DFT results

crystal, system, functional, remark, "EB(N 1s) (adsorbate-free surface E_vac = 0, calibrated to one experimental line) [eV]", N 1s chemical shift referenced to the substrate's own N 1s line [eV], initial-state contribution to the N 1s core-level shift relative to the substrate peak [eV], final-state component of the N 1s CLS (referenced to the substrate line) [eV]
bare β-Si3N4(0001), "N atom (in C6H18N3Si; bonded to 2 C and Si, and to Si of the surface; N-C 1.49 to 1.50 Å, N-Si 2.02 Å, N-surface Si 1.81 Å) of reacted SiH(NMe2)3 (split into C6H18N3Si (on N and Si) and H (on N)), coverage 0.67 per nm²", r2SCAN ΔSCF on r2SCAN+rVV10 geometries, "its lab check passed, but had no case like this; the surface is metastable, as it has a lower form; other products may be lower", 405.59, 2.95, 2.65, 0.30